DFT results

According to DFT-r2SCAN, tetragonal TaO(PO4) has a static εr of 11.5.